Calculated properties

gaseous MeNH2, name: methylamine by G0W0@ωB97X-D3(BJ)//ωB97X-D3(BJ) (remark: not checked against measurements) → binding energy of occupied level 6 (counted from the highest, with levels of like energy grouped) 22.1 eV, binding energy of occupied level 7 (counted from the highest, with levels of like energy grouped) 27.9 eV